cobalt boride CoB [No. 62], (001) face, film 7.8 angstroms in thickness by DFT (LDA) -> work function φ 5.29 eV
scandium yttrium nitride Sc$_{2}$YN$_{3}$ [No. 164], (10$\bar{1}$0) face, film 11.3 angstroms in thickness by DFT-PBEsol -> work function φ 3.65 eV